DFT results

compound & space group & functional & density of states N(E) averaged over approximately E$_{F}$ ± 0.4 eV [states/eV per atom] \\
\hline
Au$_{8}$HfBaSb$_{4}$ & #12 & rSCAN & 0.381 \\